DFT results

Within PBEsol, a single H adatom on 1L-MoS2 (remark: not checked against measurements) is found to have an adsorption energy relative to the free atom (negative = bound) of -0.786 eV.
isolated W_ad on Cu(100) (biaxial tension, ε = 1.5%) was studied in r2SCAN+rVV10 (remark: this method missed its lab check on metal adatoms; functionals disagree on its spin), where its adsorption energy relative to the free atom (negative = bound) equals -3.565 eV.
Within r2SCAN+rVV10, a single Mo adatom on Cl-covered Ru(0001) (θ_Cl = 0.25 ML) (remark: this method missed its lab check on metal adatoms; the slab's magnetism may be an artefact; the added element's arrangement is assumed) is found to have an adsorption energy relative to the free atom (negative = bound) of -5.515 eV.
one adsorbed W atom on a (110)-oriented Mo substrate compressed by 1.5% along both in-plane directions was studied in PBEsol (remark: the same calculation in r2SCAN+rVV10 missed its lab check on metal adatoms), where its adsorption energy relative to the free atom (negative = bound) equals -7.261 eV.
a single Ru adatom on the Ta(110) surface alloy with 25 at.% Ni in the outermost layer was studied in RPBE (remark: the same calculation in r2SCAN+rVV10 missed its lab check on metal adatoms; the added element's arrangement is assumed), where its adsorption energy relative to the free atom (negative = bound) equals -6.015 eV.
Within RPBE, a single Ru adatom on the W(110) surface alloy with 25 at.% Ni in the outermost layer (remark: the same calculation in r2SCAN+rVV10 missed its lab check on metal adatoms; the added element's arrangement is assumed) is found to have an adsorption energy relative to the free atom (negative = bound) of -6.149 eV.
a single Cu adatom on Ir(100) was studied in RPBE (remark: the same calculation in r2SCAN+rVV10 missed its lab check on metal adatoms), where its adsorption energy relative to the free atom (negative = bound) equals -3.401 eV.
Within HSE06+D3(BJ)//r2SCAN+rVV10, an isolated Rh adatom on Cl-terminated Si(100)-(2×1) (one Cl per dimer atom) (remark: the same calculation in r2SCAN+rVV10 missed its lab check on metal adatoms; the adatom is metastable, as it's lower once it enters or rearranges the surface; it lies within the top layers, so is no ordinary adatom) is found to have an adsorption energy relative to the free atom (negative = bound) of -4.323 eV.
a single Ru adatom on the Co(0001) surface alloy with 25 at.% Ga in the outermost layer was studied in RPBE (remark: the same calculation in r2SCAN+rVV10 missed its lab check on metal adatoms; the added element's arrangement is assumed), where its adsorption energy relative to the free atom (negative = bound) equals -4.039 eV.
an individual Ir atom on the (111) surface of Rh was studied in PBEsol (remark: the same calculation in r2SCAN+rVV10 missed its lab check on metal adatoms; functionals disagree on its spin), where its adsorption energy relative to the free atom (negative = bound) equals -5.854 eV.